DFT results

the reaction AlH(CH3)2* → AlH(CH3)* + CH3* on Al/Ni-terminated NiAl(110) precovered with 8.5 CO per nm² (lateral cell area: 0.94 nm²) was studied in rev-vdW-DF2, where its Al-C distance in the transition state (breaking bond) equals 2.42 Å, its magnitude of the transition state's imaginary frequency (rigid slab) equals 96 cm-1, its net Bader charge on the adsorbate in the transition state equals 0.15 e and its zero-point correction to the forward barrier equals 0.00 eV.